Computed values

LaAu2Al4Ge in P4/nmm by DFT-r2SCAN => average QTAIM charge of La 1.53 e, average QTAIM charge of Au -3.29 e, average QTAIM charge of Al 1.73 e, average QTAIM charge of Ge -1.88 e